Calculated properties

We ran MACE-MPA-0 (machine-learned potential) on Zr2PdPt3Si4 (space group C222) and found that its volume is 15.9 Å³ per atom.

When MnPd$_{2}$Pt$_{2}$Zn$_{3}$ (space group Pmmm, No. 47) is calculated with PBEsol, the volume is 14.0 Å³ per atom.